Computed values

[DFT-r2SCAN] Co3Pt12Cu [P4/mmm]: resistivity times mean free path along worst axis = 9.15 ×10⁻¹⁶ Ω m², spin polarisation of current = 25 %
[DFT-r2SCAN] Mg3IrGa3Ge2 [P-62m]: resistivity times mean free path along worst axis = 14.1 ×10⁻¹⁶ Ω m²
[DFT-r2SCAN] TmRhSn [P-62m]: resistivity times mean free path along worst axis = 24.8 ×10⁻¹⁶ Ω m²
[DFT-r2SCAN] ZrMnSb2 [C2/m]: resistivity times mean free path along worst axis = 74.8 ×10⁻¹⁶ Ω m²